Computed values

Formula, Symmetry, Case, Method, Remark, Magnetic moment [μ_B/atom]
CoF₆Ti, "Fm3̄m, #225", under biaxial strain of -1.5% in the (001) plane, r²SCAN, not the ground state, 0.38
VNbO4, Cmmm, spins alternating (001) planes, HSE03, -, 0.00